We ran r²SCAN+rVV10 on Cu₃NiBa₂Si₂ (P3m1) and found that its formation energy is -0.33 eV per atom.
When Sn₂WS₄Se₂ (P3m1) is calculated with DFT (LDA) (remark: doubtful: it includes the strain energy of another functional's geometry), the formation energy is -0.31 eV per atom.
When Co4Pt5Cd (P4/mmm) is calculated with DFT-PBEsol, the formation energy is -0.09 eV per atom.
When C14 Cr₂Ti is calculated with rMS-RPBEl, the formation energy is 0.01 eV per atom.
We ran DFT-r2SCAN on Zr3ZnP (Cmcm) (remark: doubtful: it relaxed to a cell whose proportions differ from the given one's by over 8%) and found that its formation energy is -0.75 eV per atom.
We ran DFT-PBEsol on Ta₂Si₂CGe₃ (Cmm2) and found that its formation energy is 0.30 eV per atom.
We ran DFT-r2SCAN on PdUAs₂ (P4/nmm) and found that its formation energy is -0.81 eV per atom.
When HfZrZn4 (Immm) is calculated with DFT (LDA) (remark: doubtful: it includes the strain energy of another functional's geometry), the formation energy is -0.29 eV per atom.